First-principles data

Crystal  Symmetry  Case  Theory  Remark  Net moment [μB per atom]
Co2NiCdN  P4/mmm  -  LDA  -  0.40
LaNiO4  P-1  +2% uniaxial strain along [001], other dimensions held  GGA-PBEsol  -  0.16
FeAsS4  C2/m  -  rVV10  not the ground state  0.16
Sr2TiRuO6  I4/m  at 5 GPa  HSE06  -  0.20
MnFeAl  Fmm2  -  LDA (VWN)  -  0.00
L10 PtMn  -  +2.25% biaxial strain in the (110) plane, other dimensions held  r²SCAN  -  0.00
Fe2Pt2Al  C2/m  -  TASK  -  1.29
Mn3PdC  Pm-3m  -  r²SCAN  not the ground state  2.27